First-principles data

compound & space group & system & theory & remark & result \\
\hline
wurtzite GaN & P63mc & phosphorus dopant on a nitrogen site adjacent to a calcium dopant on a gallium site, charge 0, C3v symmetry, atom: the defect's P, with 3 Ga and 1 Ca as neighbours & r2SCAN meta-GGA & - & maximum eigenvalue of the atom's 3×3 on-site Hessian block (all other atoms frozen) 20.2 eV/Å²; second-largest eigenvalue of the single-atom Hessian (all other atoms frozen) 19.9 eV/Å²; on-site IFC (softest axis, other atoms fixed) 11.5 eV/Å² \\
anatase TiO2 & - & hydrogen interstitial adjacent to a vacancy on the oxygen sublattice, charge +1, C2v symmetry, atom: the defect's H, with 3 Ti and 2 O as neighbours & r2SCAN meta-GGA & the H fills the vacancy & maximum eigenvalue of the atom's 3×3 on-site Hessian block (all other atoms frozen) 5.97 eV/Å²; second-largest eigenvalue of the single-atom Hessian (all other atoms frozen) 3.82 eV/Å²; on-site IFC (softest axis, other atoms fixed) 1.82 eV/Å²; E_ZP(H) − E_ZP(D) in the harmonic approximation 53 meV \\